{"formula": "unsupported (100) nanosheet comprising 6 cationic layers of orthorhombic Pca21-ZrO₂", "case": "polar axis c, 1×2 cell, bare, doped with 1 N for O and 1 F for O per 51 Å² cell, dopants in the second cation layer", "xc": "r2SCAN on r2SCAN+rVV10 geometries", "remark": "the same calculation in r2SCAN+rVV10 missed its lab check; the doped film is only metastable; the doped film is only metastable with the dopants in the middle", "energy of segregation from the center of the slab (negative if exothermic) [eV per N]": -0.103}
{"formula": "unsupported (101) nanosheet comprising 6 cationic layers of t-Hf₀.₅Zr₀.₅O₂ (P42/nmc)", "case": "indexed on a 3.6 × 3.6 × 5.2 Å cell, Hf and Zr in alternate planes, bare, doped with 2 N for O and 1 O vacancy per 45 Å² cell, dopants in the outermost cation layer", "xc": "r2SCAN+rVV10", "remark": "this method missed its lab check; the doped film is only metastable; the doped film is only metastable with the dopants in the middle; includes a rearrangement of a face with the dopants in the middle", "energy of segregation from the center of the slab (negative if exothermic) [eV per N]": -0.307}
{"formula": "unsupported 6-cation-layer slab model of the rutile (P42/mnm) TiO₂ (110) surface", "case": "2×1 surface cell, unpassivated surfaces, 2 N_O and 1 V_O per 38 Å² supercell, dopants in the next-to-outermost cation layer", "xc": "PBEsol on r2SCAN+rVV10 geometries", "remark": "the same calculation in r2SCAN+rVV10 missed its lab check", "energy of segregation from the center of the slab (negative if exothermic) [eV per N]": 0.001}